Computed values

When triclinic TiTe₃ (P1̄) is calculated with SG4, the density of states within about 0.4 eV of the Fermi level is 0.428 states/eV per atom.

We ran r2SCAN on Cu(Pd) in hexagonal MgPd₃Au₃ (P6₃/m) (substituted fraction x = 1/12) and found that its density of states within about 0.4 eV of the Fermi level is 0.307 states/eV per atom.

When Cu(Ta) in 2Ha-TaSe₂ (substituted fraction x = 1/8) is calculated with optB88-vdW, the density of states within about 0.4 eV of the Fermi level is 0.529 states/eV per atom.

When Nb9Ni2Pt16 (C2/m) (middle pair) is calculated with r2SCAN, the density of states within about 0.4 eV of the Fermi level is 0.560 states/eV per atom and the interaction energy of the pair (negative for attraction) is -0.052 eV.

When tetragonal LaCu₃Ga₄ (P4/mmm) is calculated with r2SCAN+SOC, the density of states within about 0.4 eV of the Fermi level is 0.427 states/eV per atom.

When Va(Y)⁰ in trigonal Mg₃Y₃PtCuAl (P3) (27-atom simulation cell) is calculated with r2SCAN+SOC, the density of states within about 0.4 eV of the Fermi level is 0.665 states/eV per atom.

We ran r2SCAN on a neutral F interstitial in MnIn2SnO6 (R-3) (30-atom cell) (remark: not the ground state) and found that its density of states within about 0.4 eV of the Fermi level is 0.071 states/eV per atom, its spin polarisation near the Fermi level is 98.72 %, its net spin moment of the cell is 14 μB and its largest spin moment on one atom is 4.364 μB.

We ran r2SCAN on Pb(Mn) in Heusler Co₂MnGa (Fm3̄m) (substituted fraction x = 1/8) and found that its density of states within about 0.4 eV of the Fermi level is 0.749 states/eV per atom, its spin polarisation near the Fermi level is -4.37 %, its net spin moment of the cell is 34.93 μB and its largest spin moment on one atom is 3.209 μB.

We ran HSEsol on Au(Ni) (4-fold site) in orthorhombic Ni₅B₃ (Fmmm) (substituted fraction x = 1/20) and found that its density of states within about 0.4 eV of the Fermi level is 0.309 states/eV per atom.

We ran PBEsol on Va(Ti)⁰ (site 1 of 3) in hexagonal Ti₇Co₃ (P6₃mc) (40-atom simulation cell) and found that its density of states within about 0.4 eV of the Fermi level is 1.256 states/eV per atom.

When Va(Ni)⁰ in cubic TiPdNi₄ (F4̄3m) (24-atom simulation cell) is calculated with r2SCAN, the density of states within about 0.4 eV of the Fermi level is 0.941 states/eV per atom, the spin polarisation near the Fermi level is -34.37 %, the net spin moment of the cell is 4.822 μB and the largest spin moment on one atom is 0.496 μB.

We ran HSE06 on Ag(Cu) in tetragonal Ti₆CuZn (P4/mmm) (substituted fraction x = 1/4) and found that its density of states within about 0.4 eV of the Fermi level is 0.901 states/eV per atom.